1. NH-decorated oxygen vacancy close to the a-SiO2/a-InGaZnO4 interface in model 2, distance from interface 1 into the amorphous SiO2: 5.7 Å: r2SCAN meta-GGA (remark: one site in one model; this method missed its lab check) relaxed N-H bond length, charge 0 1.017 Å, ωe of the N-H stretch, charge state 0 3492 cm⁻¹, anharmonic N–H stretching frequency, charge state 0 3352 cm⁻¹, harmonic ω(N-D) at charge state 0 2552 cm⁻¹, N-D local vibrational mode (LVM) frequency with anharmonic correction, charge state 0 2476 cm⁻¹
2. O vacancy decorated with NH near the interface of amorphous Al2O3 on amorphous InGa3Zn2O8, distance from interface 1 into the amorphous Al2O3: 0.7 Å: r2SCAN meta-GGA (remark: one site in one model; this method missed its lab check) relaxed N-H bond length, charge 0 1.016 Å, ωe of the N-H stretch, charge state 0 3467 cm⁻¹, anharmonic N–H stretching frequency, charge state 0 3303 cm⁻¹, harmonic ω(N-D) at charge state 0 2533 cm⁻¹, N-D local vibrational mode (LVM) frequency with anharmonic correction, charge state 0 2446 cm⁻¹